Crystal, Space group, Method, Remark, ΔE_f [eV atom⁻¹]
LiOs2CuO6, R32, PBE, -, -1.02
TaNbW2Se8, Pm, WC, doubtful: it includes the strain energy of another functional's geometry, -0.38
SnCdSeTe, R3m, PW91, doubtful: it includes the strain energy of another functional's geometry, -0.36
BaCaNb2O6, P4/mmm, PBE, -, -2.81